DFT results

vdW-DF-C09 gives neutral interstitial germanium (Ge<sub>i</sub>) in Ge<sub>4</sub>Ir<sub>3</sub>Pt (space group Pm, #6) (32 atoms per supercell, pure elements as reference) (remark: doubtful: it includes the strain energy of another functional's geometry) a defect formation energy of 3.19 eV.
HSE06 predicts that neutral cesium on the potassium site (CsK) in Cs<sub>4</sub>CuKO<sub>2</sub>Se (space group P4/mmm, #123) (36 atoms per supercell, pure elements as reference) (remark: doubtful: it includes the strain energy of another functional's geometry) has a defect formation energy of 0.14 eV.
r²SCAN predicts that a neutral missing niobium atom (VNb) in CNb<sub>2</sub>P MAX phase (32 atoms per supercell, pure elements as reference) has a defect formation energy of 3.70 eV.
SOGGA gives neutral aluminum on the magnesium site (AlMg) in Al<sub>4</sub>CaMg (space group F-43m, #216) (48 atoms per supercell, pure elements as reference) (remark: doubtful) a defect formation energy of 0.67 eV.
HSE06 gives a neutral Ca-on-Sr antisite in SrCaHgP2 (space group Cmc21) (30-atom cell, from the pure elements) (remark: doubtful: it includes the strain energy of another functional's geometry) a defect formation energy of 0.26 eV.
r2SCAN+D4 predicts that a neutral missing tellurium atom (VTe) (next to 2 Cd and 2 Hg) in ordered Cd<sub>0.25</sub>Hg<sub>0.75</sub>Te (space group P-4m2, #115) (32 atoms per supercell, pure elements as reference) has a defect formation energy of 2.29 eV.
PET-OMat-S (machine-learned potential) predicts that neutral interstitial phosphorus (P<sub>i</sub>) in In<sub>3</sub>P<sub>2</sub>Sb (space group P3m1, #156) (48 atoms per supercell, pure elements as reference) has a defect formation energy of 1.99 eV.
LDA predicts that a neutral missing tin atom (VSn) (site 1 of 2) in Pb<sub>4</sub>Sn<sub>3</sub>Te<sub>7</sub> (space group P-1, #2) (28 atoms per supercell, pure elements as reference) (remark: doubtful: it includes the strain energy of another functional's geometry) has a defect formation energy of 1.35 eV.
OFR2 predicts that a neutral Ag interstitial in SrAg2BiF8 (space group P-1) (36-atom cell, from the pure elements) (remark: doubtful: it includes the strain energy of another functional's geometry) has a defect formation energy of 0.47 eV.
GAM predicts that a neutral missing yttrium atom (VY) (7-fold site) in MnS<sub>4</sub>Y<sub>2</sub> (space group Cmc2<sub>1</sub>, #36) (28 atoms per supercell, pure elements as reference) (remark: not the ground state; doubtful: it includes the strain energy of another functional's geometry) has a defect formation energy of 6.43 eV.
HSE06 gives a neutral Si-on-Pt antisite (10-fold site) in Ca2Pt6Si3 (space group P31m) (33-atom cell, from the pure elements) (remark: doubtful: it includes the strain energy of another functional's geometry) a defect formation energy of 0.74 eV.
MACE-MPA-0 (machine-learned potential) gives a neutral missing selenium atom (Va<sub>Se</sub>) (site 3 of 3) in a sheet of Se<sub>3</sub>V<sub>2</sub> (30-atom host supercell, V-rich regime) (remark: doubtful) a defect formation energy of 0.38 eV.
SevenNet-l3i5 (machine-learned potential) gives a neutral Ni vacancy in Ni2Cu7 (space group P-31m) (27-atom cell, Ni-rich) a defect formation energy of 1.02 eV.
MACE-MPA-0 (machine-learned potential) gives a neutral Co vacancy (next to 5 Co, 4 Mo and 3 W) in NbW2Mo3Co7 (space group R3m) (52-atom cell, from the pure elements) a defect formation energy of 2.12 eV.
BEEF-vdW predicts that neutral ruthenium on the iridium site (RuIr) in IrLa<sub>2</sub>O<sub>2</sub>P<sub>2</sub>Ru (space group P-4m2, #115) (32 atoms per supercell, pure elements as reference) (remark: doubtful: it includes the strain energy of another functional's geometry) has a defect formation energy of -0.18 eV.
r²SCAN predicts that neutral selenium on the chlorine site (SeCl) in Cl<sub>2</sub>Ni<sub>3</sub>O<sub>10</sub>Se<sub>4</sub> (space group C2/m, #12) (38 atoms per supercell, pure elements as reference) (remark: not the ground state) has a defect formation energy of 2.45 eV.